Computed values

Formula, Space group, Theory, Result
NH4CmP4O12, C2/c, DFT-r2SCAN, M_tot 7 μB per formula unit; J_s 0.33 T
Cs2CuCmCl6, Fm-3m, r²SCAN+rVV10, M_tot 0.00 μB per formula unit
LaCmV2O8, "I-4m2, No. 119", DFT-r2SCAN, M_tot 7 μB per formula unit; J_s 0.46 T
LaCu2CmO4, "P-3m1, No. 164", DFT-r2SCAN, M_tot 0.00 μB per formula unit
Ca2CmNbO6, "Pc, No. 7", DFT-r2SCAN, M_tot 0.00 μB per formula unit
BiCmO3, "C2/m, No. 12", DFT-r2SCAN, M_tot 0.00 μB per formula unit
CmCl5, P-1, r²SCAN+rVV10, M_tot 0.00 μB per formula unit
CmZnAl3, "I4mm, No. 107", DFT-r2SCAN, M_tot 0.00 μB per formula unit
Ba2Cu2Cm2Ti2O11, "P4/mmm, No. 123", DFT-r2SCAN, M_tot 0.00 μB per formula unit
Cm4Po3S4, "C2/m, No. 12", r²SCAN+rVV10, M_tot 0.00 μB per formula unit
Y3CmS6, P21/m, DFT-r2SCAN, M_tot 0.00 μB per formula unit
CaFeCmO4, "Cmc21, No. 36", r²SCAN+U, M_tot 0.00 μB per formula unit
Ac6CmO12, "R-3, No. 148", DFT-r2SCAN, M_tot 4 μB per formula unit; J_s 0.13 T
CrCmO3, Pnma, r²SCAN+U, M_tot 0.00 μB per formula unit
Cm6OsO12, "R-3, No. 148", DFT-r2SCAN, M_tot 0.00 μB per formula unit
ScCm(BO3)2, "R-3, No. 148", DFT-r2SCAN, M_tot 7 μB per formula unit; J_s 0.71 T
MgCm2VO6, "C2/m, No. 12", r²SCAN+U, M_tot 1 μB per formula unit; J_s 0.10 T
Ba2UCmO6, "Fm-3m, No. 225", r²SCAN+U, M_tot 8 μB per formula unit; J_s 0.53 T
KBeCmF6, "P21/m, No. 11", DFT-r2SCAN, M_tot 0.00 μB per formula unit
NaBaFeCmO6, F-43m, r²SCAN+U, M_tot 9 μB per formula unit; J_s 0.78 T; spin polarisation at the Fermi level 100 %
LaCm2N3, "C2/m, No. 12", DFT-r2SCAN, M_tot 14 μB per formula unit; J_s 1.62 T; spin polarisation at the Fermi level 81 %
Al2PuCmO6, "Cm, No. 8", r²SCAN+U, M_tot 2 μB per formula unit; J_s 0.22 T
NaCmSiO4, Pnma, DFT-r2SCAN, M_tot 0.00 μB per formula unit
MnAlCm3S7, "P63, No. 173", DFT-r2SCAN, M_tot 0.00 μB per formula unit
Na4CmO4, C2/m, DFT-r2SCAN, M_tot 0.00 μB per formula unit
CmIn, "P4/mmm, No. 123", DFT-r2SCAN, M_tot 0.00 μB per formula unit
Ca3Mn2CmO8, "P4mm, No. 99", r²SCAN+U, M_tot 0.00 μB per formula unit; spin polarisation at the Fermi level 100 %
Fr2NaCmI6, "Fm-3m, No. 225", r²SCAN+rVV10, M_tot 7 μB per formula unit; J_s 0.18 T
CuCm2(SO4)2(TeO3)2, "P-1, No. 2", DFT-r2SCAN, M_tot 0.00 μB per formula unit
LuCr4Cm3O12, "Pm, No. 6", r²SCAN+U, M_tot 0.00 μB per formula unit
Sr2Mn2CmO7, "I4/mmm, No. 139", r²SCAN+U, M_tot 0.00 μB per formula unit; spin polarisation at the Fermi level 100 %
CmNiPb, Pnma, DFT-r2SCAN, M_tot 0.00 μB per formula unit